First-principles data

We ran r²SCAN on Ta$_{2}$CaO$_{6}$ (C2/m) and found that its computed band gap E$_{g}$ is 4.76 eV. Experimentally, Ta2CaO6 (phase not stated) has a band gap of 4.0 eV.
We ran r²SCAN on Ga$_{3}$Ru$_{4}$Nb (Im$\bar{3}$m) and found that its computed band gap E$_{g}$ is 0.00 eV.
When Be$_{3}$LiNOF$_{8}$ (R3) is calculated with HSE06+D3, the computed band gap E$_{g}$ is 4.81 eV.
We ran r²SCAN on PtPdMgBaO$_{6}$ (P$\bar{3}$1m) and found that its computed band gap E$_{g}$ is 1.76 eV.
When TlInF6 (Pmn21) is calculated with DD-r²SCANH with spin-orbit coupling, the computed band gap E$_{g}$ is 6.20 eV.
We ran r²SCAN on GeSb$_{3}$O$_{6}$ (P2$_{1}$) and found that its computed band gap E$_{g}$ is 2.14 eV.
We ran HSE06+D3 on Tl$_{2}$S (P6$_{3}$/mmc) and found that its computed band gap E$_{g}$ is 0.00 eV. When Tl2S (R-3) is measured, the band gap is 1.0 eV (approximate).
When CoZn$_{2}$O$_{3}$ (Imm2) is calculated with r²SCAN, the computed band gap E$_{g}$ is 0.14 eV.
When MoV (Fd$\bar{3}$m) is calculated with r²SCAN, the computed band gap E$_{g}$ is 0.00 eV.
We ran HSE on BeWThB$_{3}$ (Pbam) and found that its computed band gap E$_{g}$ is 0.00 eV.
When TiCrO$_{3}$ (Cc) is calculated with r²SCAN+U, the computed band gap E$_{g}$ is 0.93 eV.
When SiO$_{3}$ (C2/c) is calculated with HSE, the computed band gap E$_{g}$ is 6.22 eV.